## IrRh2In3 (Cmmm)
HSE12s results
calculated VBM–CBM gap: 0.00 eV

## SnPt2S2Se4 (C2/m), two-dimensional (2D) nanosheet, number of layers: 2
rVV10 results
calculated VBM–CBM gap: 0.71 eV

## Pt5Ni (P-62m)
HISS results
calculated VBM–CBM gap: 0.00 eV

## Pb2UCoO6 (Fm-3m)
HSE results
remark: doubtful
calculated VBM–CBM gap: 0.00 eV

## indium(III) oxide (In2O3) (R-3), (11-20) surface, 5.5 Å thick film
GGA-PBEsol results
calculated VBM–CBM gap: 1.21 eV
experiment: bulk In2O3 (cubic, Ia-3): band gap = 2.6 eV (indirect, forbidden)

## Si4CGe3 (Cm)
HISS results
calculated VBM–CBM gap: 0.00 eV

## zirconium germanate (ZrGeO4) (I4_1/amd), (110) surface, 9.5 Å thick film
GGA-PBEsol results
calculated VBM–CBM gap: 3.60 eV

## TiNb3Co4Cu2 (Amm2)
vdW-DF2 results
calculated VBM–CBM gap: 0.00 eV

## Co2P2O7 (P21/c), (010) surface, 4.8 Å film
r²SCAN results
remark: not the ground state
calculated VBM–CBM gap: 1.46 eV

## MgVO3 (Cmcm), (010) surface, 15.2 Å thick film
GGA-PBEsol results
calculated VBM–CBM gap: 0.65 eV

## Ir3Pt (R-3m), (11-20) surface, 8.2 Å film
HSE results
calculated VBM–CBM gap: 0.00 eV

## Cu2ZnGa2S5 (Cm)
mTASK results
calculated VBM–CBM gap: 1.48 eV

## Pd7Au3 (C2/m)
HSE results
calculated VBM–CBM gap: 0.00 eV

## Li2ZrF6 (P-31m)
HSE results
calculated VBM–CBM gap: 9.15 eV

## VRh (P4/mmm), (110) surface, 3.8 Å thick film
HSE results
calculated VBM–CBM gap: 0.00 eV

## Zr2Pt2GaBi (I-42d)
HSE results
calculated VBM–CBM gap: 1.26 eV

## Ti5Ru3 (P4/mmm), (110) surface, 6.5 Å thick film
HSE results
calculated VBM–CBM gap: 0.00 eV

## Al2Te5 (C2/m), two-dimensional (2D) nanosheet, number of layers: 3
vdW-DF-C09 results
calculated VBM–CBM gap: 1.10 eV

## Ra2MgF6 (I4/mmm)
HSE results
calculated VBM–CBM gap: 8.54 eV

## MgCd2Zn3S6 (P31m), (10-10) surface, 11.7 Å thick film
GGA-PBEsol results
calculated VBM–CBM gap: 2.25 eV

## Sn2Te3 (R-3m), two-dimensional (2D) nanosheet, number of layers: 2
HSE results
calculated VBM–CBM gap: 0.00 eV

## Sc6MnAs2 (P-62m), (10-10) surface, 6.2 Å thick film
GGA-PBEsol results
calculated VBM–CBM gap: 0.00 eV

## SrMgPd (Pnma), (100) surface, 11.3 Å thick film
HSE results
calculated VBM–CBM gap: 0.00 eV

## TaAu2Cu (P4/mmm), (110) surface, 4.1 Å thick film
HSE results
calculated VBM–CBM gap: 0.00 eV

## Ti4CuZn (P4/mmm)
HSE results
calculated VBM–CBM gap: 0.00 eV

## NaHgPS4 (I-4)
HSE results
calculated VBM–CBM gap: 3.35 eV

## Ba2VS4 (I4/mmm), (001) surface, 15.6 Å thick film
GGA-PBEsol results
calculated VBM–CBM gap: 0.00 eV

## Ca2Cu2Ga, slab cut parallel to the (100) plane, thickness t ≈ 8 Å
HSE results
calculated VBM–CBM gap: 0.00 eV

## Au3Ag2In4 (P3m1), (11-20) surface, 9.0 Å thick film
HSE results
calculated VBM–CBM gap: 0.00 eV

## Ta3TiRu2Rh2Co4Al4 (Fmm2)
r²SCAN results
calculated VBM–CBM gap: 0.00 eV

## LiCaAs (Pnma), (001) surface, 3.9 Å thick film
HSE results
calculated VBM–CBM gap: 1.44 eV

## LaHf2Ir2 (I4/mmm), (100) surface, 8.9 Å thick film
mTASK results
calculated VBM–CBM gap: 0.00 eV